{"formula": "hydroxylated rutile SnO2(110) (OH_t 4.7 nm⁻², OH_br 4.7 nm⁻²)", "case": "C atom (in C2H5Ga; bonded to 2 H, C and Ga) of the adsorbed product of the step O-H* + O-GaEt2* → (O)2GaEt* + C2H6 (earlier: GaEt3 binds at O-H and loses Et as C2H6), θ = 0.78 nm⁻²", "xc": "r2SCAN on r2SCAN+rVV10 geometries", "remark": "the product may have lower forms", "Bader effective charge of carbon in the ground state [e]": -0.25, "C Bader charge (core-hole state, incl. hole charge) [e]": -1.15, "ΔN_Bader of the adsorbate (core-hole state minus ground state, overestimates charge transfer)": 0.24}
{"formula": "hydroxylated m-ZrO2(-111) at a bridging OH coverage of 4.5 nm⁻²", "case": "C atom (bonded to H, 2 C and Ru; one of 5 alike) of intact adsorbed RuCpEt(CO)2, θ = 0.75 nm⁻²", "xc": "r2SCAN on r2SCAN+rVV10 geometries", "Bader effective charge of carbon in the ground state [e]": -0.21, "C Bader charge (core-hole state, incl. hole charge) [e]": -1.23, "ΔN_Bader of the adsorbate (core-hole state minus ground state, overestimates charge transfer)": 0.08, "full span of initial-state C 1s XPS shifts within the set of like atoms (highest − lowest) [eV]": 0.34}
{"formula": "Ir(111), with a quarter layer of O in fcc hollows (2×2)", "case": "C atom (in C7H9; bonded to 2 H and 2 C) of the adsorbed product of the step Ru(EtCp)2 → Ru(EtCp)* + EtCp*, coverage 0.98 per nm²", "xc": "r2SCAN on r2SCAN+rVV10 geometries", "remark": "the product may have lower forms", "Bader effective charge of carbon in the ground state [e]": 0.03, "C Bader charge (core-hole state, incl. hole charge) [e]": -1.10, "ΔN_Bader of the adsorbate (core-hole state minus ground state, overestimates charge transfer)": 0.68}
{"formula": "clean, distorted cubic TaN(100) surface", "case": "C atom (bonded to H, C and 2 Co) of intact adsorbed dicobalt hexacarbonyl tert-butylacetylene, θ = 0.65 nm⁻²", "xc": "r2SCAN on r2SCAN+rVV10 geometries", "remark": "the thin slab distorts; the surface is metastable, as it has a lower form; a lower magnetic state wasn't used; partly dissociated, with a bond stretched by over 18%", "Bader effective charge of carbon in the ground state [e]": -0.30, "C Bader charge (core-hole state, incl. hole charge) [e]": -1.25, "ΔN_Bader of the adsorbate (core-hole state minus ground state, overestimates charge transfer)": 0.81}
{"formula": "4H-carborundum", "sg": "P63mc", "case": "phosphorus–vacancy defect pair (P(C)–V(Si)), 4H, charge -3, sites Si[4 C, 1.88–1.89 Å] and C[4 Si, 1.89 Å]", "xc": "r2SCAN", "mean Bader charge on 3 C atoms at 2.4 Å from the defect centre [e]": -2.62, "mean Bader charge on 3 Si atoms at 2.6 Å from the defect centre [e]": 2.54, "mean Bader charge on 6 Si atoms at 3.1 Å from the defect centre [e]": 2.75, "mean Bader charge on 3 Si atoms at 3.6 Å from the defect centre [e]": 2.73}
{"formula": "hydroxylated cubic bixbyite In2O3(111) (3.4 bridging OH/nm²)", "case": "C atom (in C5HF6O2; bonded to 3 F and C; C-F 1.32 to 1.35 Å, C-C 1.55 Å) of reacted hexafluoroacetylacetone (enol) (split into C5HF6O2 (on In) and H (on O)), θ = 0.56 nm⁻²", "xc": "r2SCAN on r2SCAN+rVV10 geometries", "remark": "other products may be lower; less sure, as electrons probably drifted into a level that the hole pulls down", "C Bader charge (core-hole state, incl. hole charge) [e]": 0.91, "ΔN_Bader of the adsorbate (core-hole state minus ground state, overestimates charge transfer)": 0.16}
{"formula": "bare W(110)", "case": "C atom (in CH3; bonded to 3 H, and to 3 W of the surface; one of 2 alike) of the adsorbed product of the step AlMe2* → AlMe* + Me* (earlier: AlMe3 monomer dissociates at its bond to Me), coverage 0.88 per nm²", "xc": "r2SCAN on r2SCAN+rVV10 geometries", "remark": "the product may have lower forms", "Bader effective charge of carbon in the ground state [e]": -0.67, "C Bader charge (core-hole state, incl. hole charge) [e]": -1.31, "ΔN_Bader of the adsorbate (core-hole state minus ground state, overestimates charge transfer)": 0.63}
{"formula": "hydroxylated hexagonal La2O3(0001) surface at a coverage of 10.0 OH nm⁻²", "case": "C atom (in C4H10Al; bonded to 3 H and C; one of 2 alike) of the adsorbed product of the step O-H* + AlEt3 → O-AlEt2* + C2H6, θ = 0.83 nm⁻²", "xc": "r2SCAN on r2SCAN+rVV10 geometries", "remark": "one of several forms of this termination; the surface is metastable, as it has a lower form; the product may have lower forms; a little less sure, as it converged slowly", "C Bader charge (core-hole state, incl. hole charge) [e]": -1.06, "ΔN_Bader of the adsorbate (core-hole state minus ground state, overestimates charge transfer)": 0.09}
{"formula": "hydroxylated β-Ga2O3(010) at a terminal OH coverage of 5.8 nm⁻² and a bridging OH coverage of 5.8 nm⁻²", "case": "C atom (in C2H6Al; bonded to 3 H and Al; C-Al 2.00 Å) of the adsorbed product of the step O-H* + AlMe3 → O-AlMe2* + CH4, θ = 0.73 nm⁻²", "xc": "r2SCAN on r2SCAN+rVV10 geometries", "remark": "the product may have lower forms", "Bader effective charge of carbon in the ground state [e]": -0.59, "C Bader charge (core-hole state, incl. hole charge) [e]": -1.31, "ΔN_Bader of the adsorbate (core-hole state minus ground state, overestimates charge transfer)": 0.11}
{"formula": "bare AlN(10-10)", "case": "C atom (bonded to H and 2 C; C-C 1.39 to 1.40 Å) of adsorbed HfCp(NMe2)3 (with a ligand detached from its metal), coverage 0.59 per nm²", "xc": "r2SCAN on r2SCAN+rVV10 geometries", "remark": "partly dissociated, with a bond stretched by over 18%; at best metastable, as a reacted form is lower", "Bader effective charge of carbon in the ground state [e]": 0.04, "C Bader charge (core-hole state, incl. hole charge) [e]": -1.22, "ΔN_Bader of the adsorbate (core-hole state minus ground state, overestimates charge transfer)": 0.19}
{"formula": "(101)-oriented α-cristobalite SiO2 with a single-silanol surface concentration of 4.9 × 10¹⁴ cm⁻²", "case": "C atom (in a molecule with no bond to the surface; bonded to 3 H and C; one of 3 alike) of intact adsorbed tBuNHNH2, θ = 0.61 nm⁻²", "xc": "r2SCAN on r2SCAN+rVV10 geometries", "Bader effective charge of carbon in the ground state [e]": -0.01, "C Bader charge (core-hole state, incl. hole charge) [e]": -1.10, "ΔN_Bader of the adsorbate (core-hole state minus ground state, overestimates charge transfer)": 0.05, "full span of initial-state C 1s XPS shifts within the set of like atoms (highest − lowest) [eV]": 0.34}
{"formula": "bare Si(111) reconstructed 2×2 with adatoms and rest atoms", "case": "C atom (bonded to 3 H and O) of intact adsorbed MeOH, θ = 0.65 nm⁻²", "xc": "r2SCAN on r2SCAN+rVV10 geometries", "remark": "the real surface's full reconstruction is left out", "Bader effective charge of carbon in the ground state [e]": 0.34}